Simulation summary

compound	space group	case	theory	remark	result
surface of dried amorphous SiO₂, with exposed Si atoms under strain and 1.4 free OH per square nanometre	-	C atom (bonded to 3 H and Si; C-Si 1.86 Å; one of 2 alike) of intact adsorbed SiMe3(NMe2), coverage 0.69 per nm²	r²SCAN ΔSCF on r²SCAN+rVV10 geometries	not checked against measurements; one small patch, and a learned potential made the glass; the surface is metastable, as it has a lower form	C 1s BE shift referenced to C attached to 3 H and one Si in TMSDMA vapor 0.84 eV; C 1s core-level shift in the initial-state approximation, referenced to C bonded to 3 H and Si in gaseous Me3SiNMe2 1.51 eV; C 1s final-state shift relative to C bonded to 3 H and Si in gas-phase DMATMS -0.67 eV
bare W(110)	-	C atom (in C8H22MoN4; bonded to 2 H and N, and to 3 W of the surface; one of 2 alike) of reacted Mo(NMe2)4 (split into C8H22MoN4 (on W) and 2 × H (on W)), coverage 0.88 per nm²	RPBE ΔSCF on r²SCAN+rVV10 geometries	not checked against measurements; other products may be lower	core-level C 1s binding-energy shift (relative to C bonded to 3 H and N in gaseous Mo(NMe2)4, after adding the adsorbate-free surface's work function) -0.68 eV
cubic carbon (C)	Fd3̄m	carbon–hydrogen complex (Cᵢ–Hᵢ), charge -1, atom: C with 3 C at 1.31 to 1.41 Å, bonded to the defect's own C	r²SCAN ΔSCF	such values missed their lab check	C 1s core-level shift relative to the perfect crystal -6.17 eV; initial-state contribution to the C 1s core-level shift relative to the perfect crystal -5.79 eV; core-hole screening component of the carbon 1s XPS chemical shift vs. the defect-free crystal -0.38 eV
hydroxylated monoclinic HfO2(-111), with 2.3 terminal OH and 2.3 bridging OH per nm²	-	C atom (bonded to 2 H and 2 C) of intact adsorbed Si(nPr)(OMe)3, coverage 0.76 per nm²	HSE06 ΔSCF on r²SCAN+rVV10 geometries	not checked against measurements	core-level C 1s binding-energy shift (relative to C bonded to 2 H and 2 C in gaseous Si(nPr)(OMe)3) -1.23 eV